First-principles data

crystal  space group  case  method  remark  mean size of an atom's magnetic moment [μB]  largest size of an atom's magnetic moment [μB]
CoSi  P2_13, No. 198  random substitution of silicon by boron, 3.1 per 100 lattice sites, i.e. 6% of the Si sublattice, ferromagnetic initialization  DFT (PBEsol)  -  0.00  0.24
CoAl  Pm-3m, No. 221  random substitution of aluminum by cobalt, 2.8 per 100 lattice sites, i.e. 6% of the Al sublattice, ferromagnetic initialization  DFT (PBEsol)  -  0.09  1.65
Mo  Im-3m  randomly placed Mn atoms on Mo sites, 3.0 per 100 lattice sites, begun with parallel moments  LDA on PBEsol geometries  -  0.05  1.70
non-crystalline Ni72Al18C10  -  melt-quenched, aligned starting moments  DFT (PBEsol)  some light atoms bonded to each other; a learned potential made the glass  0.00  0.00
non-crystalline Ni36Al24N40  -  melt-quenched, aligned starting moments  r2SCAN on PBEsol geometries  some moments ended antiparallel, which may not be the lowest order; some light atoms bonded to each other; its elements have begun to separate, so it may depend on the cell's size; not fully relaxed; this functional tends to overestimate metals' moments; a learned potential made the glass  0.08  0.87
TiSi  Pnma  antisite disorder, long-range order parameter 0.90, where 1 is ordered and 0 random, begun with parallel moments  r2SCAN on PBEsol geometries  this functional tends to overestimate metals' moments; relaxed without spin  0.02  0.74
non-crystalline Ni3Al  -  melt-quenched, aligned starting moments  r2SCAN on PBEsol geometries  this functional tends to overestimate metals' moments; a learned potential made the glass  0.13  0.55
amorphous V3Si  -  melt-quenched, begun with parallel moments  LDA on PBEsol geometries  a learned potential made the glass  0.00  0.00